Simulation summary

| Formula | Functional | Remark | Result |
|---|---|---|---|
| P4mm BaTiO3(100) on Pm-3m BaSnO3(100) | r2SCAN+rVV10 with HSE06 band edges | - | valence band lineup (BaTiO3 measured from BaSnO3) 0.325 eV; conduction band lineup (BaTiO3 measured from BaSnO3) 1.02 eV |
| DyNiSb(100)/BiOBr(001) junction | r2SCAN+rVV10 with HSE06 band edges | 4f levels left out | valence band lineup (DyNiSb measured from BiOBr) 3.13 eV; conduction band lineup (DyNiSb measured from BiOBr) 0.770 eV |
| Cmc21 Bi2SiO5(100) on Cmc21 Ge2ON2(110) | r2SCAN+rVV10 with HSE06 band edges | - | valence band lineup (Bi2SiO5 measured from Ge2ON2) 0.147 eV; conduction band lineup (Bi2SiO5 measured from Ge2ON2) -0.574 eV |
| Pnma YCrO3(110) on R-3 MgPdF6(01-12) | r2SCAN+rVV10 with HSE06 band edges | - | valence band lineup (YCrO3 measured from MgPdF6) 1.95 eV; conduction band lineup (YCrO3 measured from MgPdF6) 2.14 eV |
| t-ZrO2(001)/CaSb2O6(10-12) junction | r2SCAN+rVV10 with HSE06 band edges | - | valence band lineup (ZrO2 measured from CaSb2O6) 0.655 eV; conduction band lineup (ZrO2 measured from CaSb2O6) 1.54 eV |
| BaCu2Se2(001)/CuAlS2(110) junction | r2SCAN+rVV10 with HSE06 band edges | - | valence band lineup (BaCu2Se2 measured from CuAlS2) 0.294 eV; conduction band lineup (BaCu2Se2 measured from CuAlS2) -1.15 eV |
| SnO(001)/NaBr(100) junction | r2SCAN+rVV10 with HSE06 band edges | - | valence band lineup (SnO measured from NaBr) 2.45 eV; conduction band lineup (SnO measured from NaBr) -2.65 eV |
| Ag2SeO4(011)/VFeSb(110) junction | r2SCAN+rVV10 with HSE06 band edges | - | valence band lineup (Ag2SeO4 measured from VFeSb) -0.208 eV; conduction band lineup (Ag2SeO4 measured from VFeSb) 0.381 eV |
| hexagonal MoS2(0001)/Si(100) junction | r2SCAN+rVV10 with HSE06 band edges | - | valence band lineup (MoS2 measured from Si) -0.229 eV; conduction band lineup (MoS2 measured from Si) 0.101 eV |
| Si(110)/DyNiSb(110) junction | r2SCAN+rVV10 with HSE06 band edges | 4f levels left out | valence band lineup (Si measured from DyNiSb) -0.304 eV; conduction band lineup (Si measured from DyNiSb) 0.379 eV |
| Fddd SrN6(001) on Fm-3m MgO(100) | r2SCAN+rVV10 with HSE06 band edges | - | valence band lineup (SrN6 measured from MgO) -0.494 eV; conduction band lineup (SrN6 measured from MgO) -2.27 eV |
| TiPtSn(110)/TiNiSn(110) junction | r2SCAN+rVV10 with HSE06 band edges | - | valence band lineup (TiPtSn measured from TiNiSn) 0.254 eV; conduction band lineup (TiPtSn measured from TiNiSn) 0.864 eV |
| GaAs(110)/ZnF2(100) junction | r2SCAN+rVV10 with HSE06 band edges | - | valence band lineup (GaAs measured from ZnF2) 4.31 eV; conduction band lineup (GaAs measured from ZnF2) -0.540 eV |
| R-3m RbNdS2(10-14) on R3m GeTe(11-20) | r2SCAN+rVV10 with HSE06 band edges | 4f levels left out | valence band lineup (RbNdS2 measured from GeTe) -1.63 eV; conduction band lineup (RbNdS2 measured from GeTe) 0.736 eV |
| ScNiSb(110)/KBiS2(10-14) junction | r2SCAN+rVV10 with HSE06 band edges | - | valence band lineup (ScNiSb measured from KBiS2) 2.04 eV; conduction band lineup (ScNiSb measured from KBiS2) 0.710 eV |
| SrCuAs(0001)/Sb2TeSe2(0001) junction | r2SCAN+rVV10 with HSE06 band edges | - | valence band lineup (SrCuAs measured from Sb2TeSe2) 1.09 eV; conduction band lineup (SrCuAs measured from Sb2TeSe2) 1.11 eV |
| NaBiO3(0001)/GaS(0001) junction | r2SCAN+rVV10 with HSE06 band edges | - | valence band lineup (NaBiO3 measured from GaS) -0.914 eV; conduction band lineup (NaBiO3 measured from GaS) -0.557 eV |
| P21 HfZrO4(10-2) [ferroelectric hafnia (210)] on Pnma Ca2GeO4(010) | r2SCAN+rVV10 with HSE06 band edges | - | valence band lineup (HfZrO4 measured from Ca2GeO4) -0.168 eV; conduction band lineup (HfZrO4 measured from Ca2GeO4) 0.0990 eV |
| ZnSnP2(110)/hexagonal Si3N4(10-10) junction | r2SCAN+rVV10 with HSE06 band edges | - | valence band lineup (ZnSnP2 measured from Si3N4) 1.57 eV; conduction band lineup (ZnSnP2 measured from Si3N4) -2.50 eV |
| Ba2ZrO4(001)/tetragonal BaTiO3(110) junction, fit 2 | r2SCAN+rVV10 with HSE06 band edges | - | valence band lineup (Ba2ZrO4 measured from BaTiO3) 1.12 eV; conduction band lineup (Ba2ZrO4 measured from BaTiO3) 2.45 eV |
| Cu2SiS3(010)/NaI(110) junction | r2SCAN+rVV10 with HSE06 band edges | - | valence band lineup (Cu2SiS3 measured from NaI) 1.58 eV; conduction band lineup (Cu2SiS3 measured from NaI) -0.383 eV |
| CuInTe2(110)/ZnSnSb2(110) junction | r2SCAN+rVV10 with HSE06 band edges | - | valence band lineup (CuInTe2 measured from ZnSnSb2) -0.400 eV; conduction band lineup (CuInTe2 measured from ZnSnSb2) 0.0691 eV |
| LaGaO3(110)/BeO(0001)B junction, fit 2 | r2SCAN+rVV10 with HSE06 band edges | - | valence band lineup (LaGaO3 measured from BeO) -0.933 eV; conduction band lineup (LaGaO3 measured from BeO) -5.02 eV |
| rhombohedral MoS2(0001)/AlP(110) junction | r2SCAN+rVV10 with HSE06 band edges | - | valence band lineup (MoS2 measured from AlP) 0.609 eV; conduction band lineup (MoS2 measured from AlP) -0.245 eV |
| Sb2Te3(0001)/ZnTe(111)B junction | r2SCAN+rVV10 with HSE06 band edges | - | valence band lineup (Sb2Te3 measured from ZnTe) -0.436 eV; conduction band lineup (Sb2Te3 measured from ZnTe) -2.26 eV |
| P-3m1 SnSe2(0001) on C2/c LaNbO4(22-1) | r2SCAN+rVV10 with HSE06 band edges | - | valence band lineup (SnSe2 measured from LaNbO4) 1.20 eV; conduction band lineup (SnSe2 measured from LaNbO4) -2.79 eV |
| WS2(0001)/WSe2(0001) junction | r2SCAN+rVV10 with HSE06 band edges | - | valence band lineup (WS2 measured from WSe2) -0.419 eV; conduction band lineup (WS2 measured from WSe2) -0.331 eV |
| cubic ZrO2(110)/Si2CN4(100) junction | r2SCAN+rVV10 with HSE06 band edges | - | valence band lineup (ZrO2 measured from Si2CN4) -1.09 eV; conduction band lineup (ZrO2 measured from Si2CN4) -1.86 eV |
| SiGe(110)/SnO2(110) junction | r2SCAN+rVV10 with HSE06 band edges | - | valence band lineup (SiGe measured from SnO2) 3.18 eV; conduction band lineup (SiGe measured from SnO2) 1.33 eV |
| MgSe(100)/Sr2Si(001) junction | r2SCAN+rVV10 with HSE06 band edges | - | valence band lineup (MgSe measured from Sr2Si) -2.18 eV; conduction band lineup (MgSe measured from Sr2Si) -0.435 eV |
| Ca3AsN(110)/ZrSe2(0001) junction | r2SCAN+rVV10 with HSE06 band edges | - | valence band lineup (Ca3AsN measured from ZrSe2) 0.583 eV; conduction band lineup (Ca3AsN measured from ZrSe2) 1.37 eV |
| Rh2O3(100)/rhombohedral Ga2O3(01-12) junction | r2SCAN+rVV10 with HSE06 band edges | - | valence band lineup (Rh2O3 measured from Ga2O3) 1.64 eV; conduction band lineup (Rh2O3 measured from Ga2O3) -0.433 eV |